PBEsol ΔSCF on HSE06 geometries gives an O atom (bonded to 2 Si at 1.62 to 1.65 Å with an angle of 137°; 2.2 Å from the defect's centre; 1.9 Å into the amorphous SiO2 from the interface) at a Si dangling bond (backed by three O) with added Cl (charge 0; 2.9 Å into the amorphous SiO2 from the interface) in a stack of SiO2 film on the Si(001) substrate (remark: atoms' shifts narrowly missed their lab check; one small model of the interface) an O 1s chemical shift from the average binding energy in the bulk-like region of the amorphous SiO2 in the absence of the defect of -0.36 eV, an initial-state contribution to the O 1s core-level shift relative to the mean line position inside defect-free amorphous SiO2 of 0.29 eV and an O 1s CLS, screening part (ref. mean line inside defect-free a-SiO2) of -0.65 eV.